Simulation summary

single interstitial V atom in a-Ta50C25N25, largest interstitial voids as initial sites, relaxed, arithmetic mean over sites by PBEsol on r2SCAN geometries (remark: the same calculation in r2SCAN missed its lab check; a learned potential made the glass; an estimate, as the glass settled further at some sites; the glass settled further at some sites; single hops understate the barrier to diffusion) -> solution energy at the easiest hop's saddle (against bulk V) 1.35 eV
single interstitial Pt atom in a-Ta36Si14N50, largest interstitial voids as initial sites, relaxed, arithmetic mean over sites by RPBE on r2SCAN geometries (remark: the same calculation in r2SCAN missed its lab check; a learned potential made the glass; the glass settled further at some sites; an estimate, as the glass settled further at some sites; single hops understate the barrier to diffusion) -> solution energy at the easiest hop's saddle (against bulk Pt) 1.53 eV